Q: What does SevenNet-0+D3(BJ) (machine-learned potential) give for MgBa$_2$Se$_2$F$_2$ (space group P$\bar{4}$m2) (on the lattice of Ba2CdSe2F2)?
A: The bulk modulus is 45 GPa.

Task: estimate the rVV10 result for C$_{16}$H$_{22}$Br$_6$F$_2$As$_2$Sn (space group P$\bar{1}$).
Answer: bulk modulus 11 GPa

Task: estimate the r2SCAN result for Li2Ta2Se3S (space group P3m1).
Answer: bulk modulus 79 GPa

Task: estimate the PET-OMat-S (machine-learned potential) result for AlFe$_3$Ge$_2$ (space group P6/mmm).
Answer: bulk modulus 137 GPa

Task: estimate the HSE06 result for Pd$_3$SrB (space group Imma).
Answer: bulk modulus 87 GPa

Q: What does r2SCAN give for Mg$_5$Ag (space group I4/mcm) (on the lattice of AgCd5)?
A: The bulk modulus is 46 GPa.

Task: estimate the SevenNet-0 (machine-learned potential) result for LiBaSeF (space group P4/nmm).
Answer: bulk modulus 42 GPa

Q: What does LDA give for Ni$_4$PtCo$_2$Mn (space group P4/mmm)?
A: The bulk modulus is 231 GPa.

Task: estimate the PET-OMat-S (machine-learned potential) result for InHg$_2$AgSc$_4$ (space group R$\bar{3}$m).
Answer: bulk modulus 74 GPa

Task: estimate the EAM (force field) result for Mg2NiCu3 (space group R-3m).
Answer: bulk modulus 113 GPa

Task: estimate the PET-OMat-S (machine-learned potential) result for Cu$_2$Ni$_3$Ir (space group P$\bar{3}$m1).
Answer: bulk modulus 195 GPa

Task: estimate the PBEsol result for InAl3BAs5 (space group R3m).
Answer: bulk modulus 73 GPa

Q: What does HSE06 give for Hg$_2$SnZn$_3$S$_6$ (space group P1)?
A: The bulk modulus is 59 GPa.

Task: estimate the SevenNet-0 (machine-learned potential) result for Al$_3$CoRh$_2$ (space group Cmmm).
Answer: bulk modulus 173 GPa

Q: What does r2SCAN give for PdMn$_2$Cr (space group Fm$\bar{3}$m) (remark: doubtful: the cell is unstable against strain in DFT)?
A: The bulk modulus is 111 GPa.

Q: What does Stillinger-Weber (force field) give for Hg$_2$CdS$_3$ (space group Cc)?
A: The bulk modulus is 66 GPa.

Q: What does SevenNet-l3i5 (machine-learned potential) give for FeY$_8$ (space group P$\bar{6}$2m)?
A: The bulk modulus is 45 GPa.

Task: estimate the HSE06 result for Pt$_3$Pd$_3$V$_2$ (space group Fmmm).
Answer: bulk modulus 205 GPa

Q: What does PBEsol give for ordered Mg$_{0.4}$Cd$_{0.6}$Te (space group I$\bar{4}$m2)?
A: The bulk modulus is 39 GPa.

Q: What does PET-OMat-S (machine-learned potential) give for AuTaNbSb3 (space group I212121)?
A: The bulk modulus is 119 GPa.

Task: estimate the PBEsol result for ScNaO$_2$ (space group P6$_3$/mmc).
Answer: bulk modulus 110 GPa

Task: estimate the PET-OMat-S (machine-learned potential) result for MgPb$_4$Se$_3$Te$_2$ (space group R$\bar{3}$m).
Answer: bulk modulus 44 GPa

Q: What does MACE-MPA-0 (machine-learned potential) give for In$_3$Co$_2$Mn (space group P4/mmm)?
A: The bulk modulus is 104 GPa.

Q: What does MACE-MPA-0 (machine-learned potential) give for Bi$_2$KRbCs$_4$ (space group P$\bar{6}$)?
A: The bulk modulus is 8 GPa.

Q: What does vdW-DF3-opt2 give for Ru$_2$TaMg (space group Fm$\bar{3}$m)?
A: The bulk modulus is 209 GPa.

Q: What does PET-OMat-S (machine-learned potential) give for CaAg5AlGa (space group Cmcm)?
A: The bulk modulus is 64 GPa.

Task: estimate the r2SCAN result for Sn$_4$CuAuPd$_2$ (space group P$\bar{3}$m1).
Answer: bulk modulus 104 GPa

Q: What does SevenNet-l3i5 (machine-learned potential) give for CuNi$_2$Co$_7$ (space group P3m1)?
A: The bulk modulus is 172 GPa.

Task: estimate the PET-OMat-S (machine-learned potential) result for CoAg2Al2 (space group Imm2).
Answer: bulk modulus 98 GPa

Q: What does AM05 give for PbPtTi (space group F$\bar{4}$3m) (on the lattice of HfPtPb)?
A: The bulk modulus is 97 GPa.

Task: estimate the PET-OMat-S (machine-learned potential) result for W$_4$Ta$_3$Hf (space group P4/mmm).
Answer: bulk modulus 214 GPa

Task: estimate the PET-OMat-S (machine-learned potential) result for Co$_3$Ba$_2$Sb$_2$O$_2$ (space group I4/mmm) (remark: doubtful: it relaxed to a cell whose proportions differ from the given one's by over 8%).
Answer: bulk modulus 67 GPa